Q: What does PBE give for MnP2O6 [C2]?
A: The ρ_calc is 2.67 g/cm³, the decomposition energy ΔE_d (compound minus competing phases) is -18 meV atom⁻¹ and the E_coh is 5.29 eV/atom.
When MnP2O6 (amorphous) is measured, the density is 2.92 g/cm³ (melt-quenched glass).

Task: estimate the HSE06 result for KP2N3F2 [P31m, trigonal].
Answer: computed smallest valence-to-conduction band separation at the same k-point 7.07 eV